Calculated properties

Calculations on a Pb-for-Sb substitution (PbSb) in SbYZr (I4/mmm, no. 139) (substituted fraction x = 1/10) with DFT-PBEsol yield a substitution energy E_sub of 1.32 eV.
With DFT-PBEsol, we obtain for a Co-for-Pt substitution (CoPt) in Ga2Ni5Pt (I4/mmm, no. 139) (substituted fraction x = 1/4) a substitution energy E_sub of 0.56 eV.
With DFT (r2SCAN), we obtain for a Ta-for-Nb substitution (TaNb) in Hf2NbSb (P4/mmm, no. 123) (substituted fraction x = 1/8) a substitution energy E_sub of 0.24 eV.
Calculations on a Ga-for-Si substitution (GaSi) in La5SbSi2 (Fmmm, no. 69) (substituted fraction x = 1/8) with DFT (LDA) (remark: doubtful: it includes the strain energy of another functional's geometry) yield a substitution energy E_sub of 0.34 eV.
With DFT-PBEsol, we obtain for a Ta-for-Hf substitution (Ta(Hf)) in HfMn4V (F-43m, no. 216) (substituted fraction x = 1/4) a substitution energy E_sub of -0.02 eV.
With DFT (r2SCAN), we obtain for a Ge-for-In substitution (GeIn) (site 1 of 4) in AlAs3In2 (P1, no. 1) (substituted fraction x = 1/12) a substitution energy E_sub of 1.48 eV.
Calculations on an Al-for-Sn substitution (AlSn) in AuPd2SbSn (P3m1, no. 156) (substituted fraction x = 1/6) with mBEEF (remark: doubtful: it includes the strain energy of another functional's geometry) yield a substitution energy E_sub of -0.99 eV.
With SevenNet-l3i5 (machine-learned potential), we obtain for O substituting for S (2-fold site) in NaBS2 (R-3c) (1 in 24) a substitution energy E_sub of -2.95 eV.
Calculations on an Ir-for-In substitution (IrIn) in tetragonal AgInS2 (substituted fraction x = 1/8) with DFT (r2SCAN) yield a substitution energy E_sub of 3.32 eV.
Calculations on a Na-for-Sr substitution (NaSr) in Hg3Sr (P6_3/mmc, no. 194) (substituted fraction x = 1/6) with DFT (r2SCAN) yield a substitution energy E_sub of 0.97 eV.
With TM, we obtain for a Ni-for-Co substitution (NiCo) in CoGa5U (P4/mmm, no. 123) (substituted fraction x = 1/4) (remark: doubtful: it includes the strain energy of another functional's geometry) a substitution energy E_sub of 0.02 eV.
Calculations on a Pb-for-P substitution (PbP) in As3PRu2 (Pm, no. 6) (substituted fraction x = 1/4) with PET-MAD-S 1.6 (machine-learned potential) yield a substitution energy E_sub of 2.10 eV.
With SOGGA, we obtain for an Ag-for-Cu substitution (AgCu) in stannite Cu2HgSe4Sn (I-42m, no. 121) (substituted fraction x = 1/8) (remark: doubtful: it includes the strain energy of another functional's geometry) a substitution energy E_sub of 0.28 eV.
With DFT-PBEsol, we obtain for a Cd-for-Ga substitution (CdGa) (site 1 of 3) in Al2Ga5Sb7 (P1, no. 1) (substituted fraction x = 1/10) a substitution energy E_sub of 0.59 eV.
With DFT (LDA), we obtain for Be substituting for Mg in RbNaMg2Bi2 (P4mm) (1 in 8) (remark: doubtful: it includes the strain energy of another functional's geometry) a substitution energy E_sub of 1.63 eV.
Calculations on a Nb-for-vanadium substitution (Nb(V)) in MgO3V (Cmcm, no. 63) (substituted fraction x = 1/8) with DFT (r2SCAN) yield a substitution energy E_sub of 0.45 eV.
With r2SCAN+SOC, we obtain for a Pb-for-Pt substitution (PbPt) in alpha-Pt2Si (substituted fraction x = 1/16) a substitution energy E_sub of 4.26 eV.
Calculations on an In-for-Bi substitution (InBi) in Bi2Ca4Sb (I-42d, no. 122) (substituted fraction x = 1/8) with PET-OMAD-S (machine-learned potential) yield a substitution energy E_sub of 1.19 eV.
With DFT (LDA), we obtain for Se substituting for Te in Sn3AsTe2 (P-1) (1 in 12) (remark: doubtful: it includes the strain energy of another functional's geometry) a substitution energy E_sub of -0.33 eV.
Calculations on an In-for-Al substitution (InAl) in AlBiO6Ru2 (R3, no. 146) (substituted fraction x = 1/4) with MACE-MPA-0 (machine-learned potential) yield a substitution energy E_sub of 3.51 eV.
With DFT-PBEsol, we obtain for a Cu-for-In substitution (CuIn) in alpha′-Ag3In (substituted fraction x = 1/8) (remark: doubtful) a substitution energy E_sub of 0.47 eV.
With SevenNet-l3i5 (machine-learned potential), we obtain for a Pt-for-Cu substitution (PtCu) in wurtzite-stannite Cu2GeS4Zn (substituted fraction x = 1/8) a substitution energy E_sub of 1.20 eV.
Calculations on a Cl-for-S substitution (ClS) (next to 3 Cr and 1 Mg) in Cr3InMg2S8 (R-3m, no. 166) (substituted fraction x = 1/16) with r2SCAN+rVV10 (remark: not the ground state) yield a substitution energy E_sub of 0.17 eV.
Calculations on a P-for-S substitution (PS) (2-fold site) in a sheet of S3Sn2 (substituted fraction x = 1/18) with MACE-MPA-0 (machine-learned potential) yield a substitution energy E_sub of 1.41 eV.
Calculations on a Mn-for-Ir substitution (MnIr) (4-fold site) in CuIr3La2P4 (C222, no. 21) (substituted fraction x = 1/9) with BEEF-vdW (remark: doubtful: it includes the strain energy of another functional's geometry) yield a substitution energy E_sub of 0.16 eV.
Calculations on a Fe-for-Co substitution (FeCo) in CoNiSi4 (Pmmn, no. 59) (substituted fraction x = 1/4) with MACE-MPA-0 (machine-learned potential) yield a substitution energy E_sub of 0.53 eV.
With BEEF-vdW, we obtain for Pb substituting for Al in Sc4Cu2GaAl (R-3m) (1 in 4) (remark: doubtful: it includes the strain energy of another functional's geometry) a substitution energy E_sub of 0.36 eV.
With DFT-PBEsol, we obtain for a Ni-for-Ir substitution (NiIr) in IrMg5Pd4 (P4/mmm, no. 123) (substituted fraction x = 1/4) a substitution energy E_sub of 0.17 eV.
With DFT (r2SCAN), we obtain for a H-for-O substitution (HO) in delafossite AgAlO2 (R-3m, no. 166) (substituted fraction x = 1/14) a substitution energy E_sub of 4.97 eV.
Calculations on a Ba-for-La substitution (BaLa) (next to 10 Ge and 2 Pt) in Ge3La2Pt (Pmm2, no. 25) (substituted fraction x = 1/8) with DFT-PBEsol yield a substitution energy E_sub of 1.01 eV.
With DFT (LDA), we obtain for a Zn-for-Al substitution (ZnAl) in AlIr7 (Fm-3m, no. 225) (substituted fraction x = 1/4) (remark: doubtful: it includes the strain energy of another functional's geometry) a substitution energy E_sub of 1.55 eV.
With N12, we obtain for a Sc-for-Ca substitution (ScCa) (next to 4 Ag and 4 Zn) in Ag2Ca3Zn (P4/mmm, no. 123) (substituted fraction x = 1/12) (remark: doubtful: it includes the strain energy of another functional's geometry) a substitution energy E_sub of -0.12 eV.